DFT results

We ran PBEsol on a tungsten atom occupying a scandium lattice site (W(Sc)) (next to 7 Cu, 6 Sc and 1 Zn) in Sc6Cu5Zn intermetallic [#65] (1 in 18) and found that its density of electronic states g(E) within roughly 0.4 eV on either side of the Fermi level is 0.891 states/eV per atom.

When the (010) surface of RuRh2Pt6 [C2/m] (5.8 Å film) is calculated with optPBE-vdW, the E_vac − E_F is 5.62 eV.

When Ge2ZnO2BrCl [#2] is calculated with r2SCAN+rVV10, the mass per unit volume is 4.686 g/cm^3, the mean nearest-neighbour distance is 2.136 Å, the a is 6.101 Å, the length of lattice vector b is 6.672 Å, the c is 6.905 Å and the mean Cl–neighbor distance (2 nearest neighbors) is 2.440 Å.

When the (001) surface of palladium copper silicide Pd8CuSi2 [#71] (5.7 Å film) is calculated with PBEsol, the E_vac − E_F is 5.25 eV.

We ran r2SCAN+rVV10 on a gold atom occupying a cadmium lattice site (Au(Cd)) in ordered Cd0.5Hg0.5Te [#122] (1 in 8) and found that its substitution energy E_sub is 1.47 eV.

We ran rev-vdW-DF2 on a neutral vacancy on the tellurium sublattice (V(Te)) (site 3 of 4) in ordered GeS0.375Se0.125Te0.5 [#1] (32-atom cell, from the pure elements) (remark: doubtful: it includes the strain energy of another functional's geometry) and found that its energy of formation is 1.73 eV.

When a chromium atom occupying a silver lattice site (Cr(Ag)) in 3R-AgInO2 (14.3% Cr) is calculated with HSE06 (remark: doubtful: the moment doesn't fit the electron count, so bands are partly filled on this k-mesh), the calculated maximum bandgap in the neighbourhood of the Fermi energy is 0.490 eV, the calculated HOMO-LUMO energy gap ΔE_HL is 0.000 eV, the total spin moment per cell is 4.75 μB and the maximum site-projected spin moment is 3.976 μB. Experiment gives undoped AgInO2 (α, delafossite, R-3m) a band gap of 1.9 eV.

When the (10-10) surface of W2Co3Ni3 intermetallic [#155] (5.8 Å film) is calculated with r2SCAN+rVV10, the density of electronic states g(E) within roughly 0.2 eV on either side of the Fermi level is 0.783 states/eV per atom, the spin polarization around the Fermi energy is -21.66 % and the maximum site-projected spin moment is 1.991 μB.

We ran HSE06 on the (001) surface of zirconium cobalt germanide ZrCo4Ge6 [#121] (12.8 Å film) (remark: doubtful: it includes the strain energy of another functional's geometry) and found that its surface energy γ is 1.42 J/m^2.

We ran SevenNet-l3i5 (machine-learned potential) on a neutral vacancy on the hafnium sublattice (V(Hf)) in Hf2Zr2C3O [#166] (32-atom cell, from the pure elements) and found that its energy of formation is 6.83 eV.

We ran AM05 on a neutral vacancy on the hydrogen sublattice (V(H)) (site 1 of 4) in Cs2NH5 [#8] (32-atom cell, from the pure elements) and found that its energy of formation is 1.17 eV.

When ordered Hf0.5Ti0.5WAs2 [#8] is calculated with r²SCAN, the mass per unit volume is 10.67 g/cm^3, the mean nearest-neighbour distance is 2.543 Å, the a is 12.44 Å, the length of lattice vector b is 6.919 Å, the c is 8.969 Å and the lattice parameter β (conventional cell) is 133.9 degrees.

When a platinum atom occupying a tin lattice site (Pt(Sn)) in hexagonal Ti3Sn (16.7% Pt) is calculated with r²SCAN (remark: doubtful: the average over energy may be far from the value at the Fermi level itself, and can even change the other way), the density of electronic states g(E) within roughly 0.4 eV on either side of the Fermi level is 1.107 states/eV per atom.

When W2Al intermetallic [#164] is calculated with r2SCAN+SOC, the density of electronic states g(E) within roughly 0.2 eV on either side of the Fermi level is 0.476 states/eV per atom and the mean carrier speed at the Fermi energy is 5.949 10⁵ m/s.

When the (010) surface of beryllium copper gallium selenide BeCuGaSe3 [#8] (7.7 Å film) is calculated with TASK, the CBM depth below vacuum is 2.98 eV.

When a free-standing 2D crystal of CrGe2F6 [#2] (2 layers) is calculated with rVV10, the ionization energy is 3.64 eV.